First-principles data

We ran EAM (force field) on Fe4Co2PtNi (Amm2) (remark: doubtful: it relaxed to a cell whose proportions differ from the given one's by over 8%; without LO-TO splitting) and found that its highest-frequency Γ mode without LO–TO splitting is 307 cm-1.
We ran MACE-MPA-0 (machine-learned potential) on monoclinic InAlS3 (#12) (remark: without LO-TO splitting) and found that its highest-frequency Γ mode without LO–TO splitting is 352 cm-1.
When Al2AsP (R3m) is calculated with PBE+D3(BJ) (remark: without LO-TO splitting), the highest-frequency Γ mode without LO–TO splitting is 424 cm-1.
When Ga2PAs (R3m) (on the lattice of In2PAs) is calculated with SevenNet-l3i5 (machine-learned potential) (remark: without LO-TO splitting), the highest-frequency Γ mode without LO–TO splitting is 249 cm-1.